{"compound": "bare (111)-oriented copper surface", "system": "ordered monolayer of the carboxylic acid C12H22O2 (R-COOH → RCOO* + ½ H2, R = undec-10-enyl), areal density 3.64 nm⁻², 1-molecule supercell", "method": "r2SCAN+rVV10 on rev-vdW-DF2 geometries", "remark": "not checked against measurements", "reaction energy per molecule (from the uncoated surface and the gas, negative if favourable) [eV]": -1.65, "work function of the uncoated surface [eV]": 4.95}